Simulation summary

We ran rVV10 on a sheet of W2Te3S (-1.5% biaxial strain in its plane) and found that its computed VBM–CBM gap is 1.29 eV. We ran LDA on γ-TiCu (P4/nmm) (+1.5% biaxial strain in the (110) plane) and found that its computed VBM–CBM gap is 0.00 eV.